[PBEsol + defect scattering theory] iridium [Fm-3m, no. 225], Sb_Ir: Δρ0/c in the dilute limit = 4.23 μΩ cm per at.%
[r²SCAN] Ta-terminated rock-salt TaN(111) barrier layer of 11 atomic planes between bcc Mo(110) leads, bottom layer first, near-coincidence cell with 6, 5 and 6 surface unit cells, strain no more than 0.9%, twist angles between neighbouring crystals' close-packed directions θ1 = 19°, θ2 = 19° (remark: an idealized interface): interplanar separation across the TaN/upper Mo interface = 2.39 Å, minimum N–Mo separation across the TaN/upper Mo interface = 3.75 Å, minimum Ta–Mo separation across the TaN/upper Mo interface = 2.63 Å
[DD-r2SCAN] ordered Hf0.5Zr0.5O2 [Pc, no. 7], Sb_Hf, atomically ordered alloy, global-minimum geometry for each charge state q (remark: not checked against measurements): defect relaxation volume in charge state -1 at EF = E_VBM = 9.6 Å3, relaxation volume in charge state -1 with the Fermi level at the conduction band minimum = 7.4 Å3, ∂E^f/∂ε_biax, (001) plane, tensile ε > 0, q = -1, EF = VBM = -216 meV/%, slope of defect formation energy vs. tensile strain, uniaxial stress along [100], charge -1, Fermi level at the valence band edge = -53 meV/%
[r²SCAN] monoclinic (P21/c) ZrO2 with Ba on 6.25% of the cation sites and compensating vacancies on 3.12% of the O sites, clamped to the polar phase's (111) plane at 0% biaxial strain, in its own lowest orientation, one quasi-random Zr30Ba2O62 cell (remark: not checked against measurements; the monoclinic phase is strongly distorted): εr^S (static, mean) = 22.5, strain-clamped static relative permittivity normal to the film, long axis at about 55° and twofold axis at about 55° to the normal, which lies in the obtuse angle = 25.1, direction-averaged optical permittivity = 4.98, lowest principal static dielectric constant at constant strain = 20.1, intermediate principal low-frequency dielectric constant at constant strain, ionic plus electronic = 22.1, highest principal component of the static clamped-strain permittivity = 25.4